DFT results

compound & symmetry & case & functional & remark & result \\
\hline
Ga$_{2}$La & P6/mmm, #191 & at the lattice parameters of CaGa$_{2}$ & GGA-PBEsol & - & average nearest-neighbor distance ⟨d$_{NN}$⟩ 2.726 Å; mean bond length between the La site and its 12 nearest neighbours 3.187 Å \\
Al$_{4}$CO$_{4}$ & Cmc2$_{1}$, #36 & - & PBEsol+D3(BJ) & - & calculated electronic band gap 3.82 eV \\
Lu8AsPS4 & Amm2 & - & MACE-MPA-0 (machine-learned potential) & - & lowest optical-branch frequency at the BZ center (negative for an imaginary mode) -58.27 cm^-1 \\
GeO$_{4}$Si & I4$_{1}$md, #109 & +3% (001) biaxial strain, out-of-plane dimension fixed & r²SCAN & - & lowest optical-branch frequency at the BZ center (negative for an imaginary mode) 174.3 cm^-1; relative permittivity ε$_{r}$ (electronic contribution, averaged over directions) 3.697; long-wavelength refractive index n$_{∞}$ averaged over polarisation directions 1.923; extraordinary minus ordinary refractive index 0.062 \\
Ni5CuP & P4/mmm & on the lattice of Pt5CuP & optPBE-vdW & - & magnetization M 0.07 Bohr magnetons per atom \\
Co$_{4}$FeGa$_{3}$ & R-3m, #166 & -3% (0001) biaxial strain, out-of-plane dimension fixed & GGA-PBEsol & - & average nearest-neighbor distance ⟨d$_{NN}$⟩ 2.378 Å; shortest Fe–X distance (X in the first shell) 2.375 Å; longest Fe–X distance (X = first-shell neighbor) 2.450 Å \\
Te$_{8}$TiWZr$_{2}$ & C2/m, #12 & biaxial ε$_{∥}$ = -4.5%, (100) plane & r²SCAN+rVV10 & doubtful: two programs disagree under rev-vdW-DF2 & energy difference ΔE with respect to the unstrained lattice 38.13 meV/atom \\
Ge$_{2}$Si$_{3}$Sn$_{5}$ & R3m, #160 & - & r²SCAN & - & formation energy 0.12 eV atom⁻¹ \\